Computed values

| formula | symmetry | functional | remark | result |
|---|---|---|---|---|
| Ir-Cu-Zn compound Ir2CuZn3 | Cmmm | optB86b-vdW | - | electronic density of states near the Fermi level (within about 0.2 eV) 0.195 states/eV per atom |
| Ag2SnTe3 | Cmc21 | DFT-PBEsol | - | lowest ω_opt(Γ) (< 0 if imaginary) 19.80 cm⁻¹ |
| Lu-W-Mo compound Lu2WMo | P4mm | DFT-PBEsol | - | room-temperature resistivity 23.2 uOhm cm |
| GaAl4BP6 | Cm | r2SCAN+D3(BJ) | doubtful: it includes the strain energy of another functional's geometry | E_f -0.53 eV per atom |